Q: What does HSE06 with spin–orbit coupling give for the GaAs0.25Sb0.75/AlAs heterojunction, coherently strained to (110)-oriented AlAs0.77Sb0.23?
A: The electron barrier from GaAs0.25Sb0.75 into AlAs is 0.0697 eV, the hole barrier from GaAs0.25Sb0.75 into AlAs is 1.37 eV, the theoretical Eg(GaAs0.25Sb0.75) is 0.465 eV and the theoretical Eg(AlAs) is 1.90 eV.

Q: What does r²SCAN+rVV10 give for Fdd2 PtF4(100) on P-3m1 Ba3MgNb2O9(0001)?
A: The work of separation W_sep is 1.26 J/m^2, the shortest film–substrate distance is 2.04 Å and the interface dipole Δ is 5.60 eV.

Task: estimate the r²SCAN+rVV10 result for RuO2(110) grown on Al(100).
Answer: work of separation W_sep 3.37 J/m^2, shortest film–substrate distance 1.76 Å and V_CPD 1.12 eV

Q: What does r²SCAN+rVV10 with HSE06 band edges give for a SrF2(110)/Pb2OClF(001) heterostructure?
A: The hole barrier from SrF2 into Pb2OClF is -2.05 eV and the electron barrier from Pb2OClF into SrF2 is 3.68 eV.